DFT results

Compound & Space group & Theory & Energy of formation [eV/atom] \\
\hline
SrPdCuGe2 & I-4m2, No. 119 & HSE06 & -0.57 \\